Computed values

We ran HSE06 on the N vacancy paired with a Fe atom occupying a Ga lattice site in wurtzite gallium mononitride (space group #186) (charge +3, spin 5/2, about C3v symmetry, nucleus: Ga with 4 N at 1.91 to 2.00 Å and 1 Fe at 2.71 Å, 2.71 Å from the atom with the most spin, mean of 3 alike) (remark: the sign means little, as η is near 1) and found that its e²qQ/h for ⁶⁹Ga is 23.2 MHz and its EFG asymmetry parameter η is 0.95.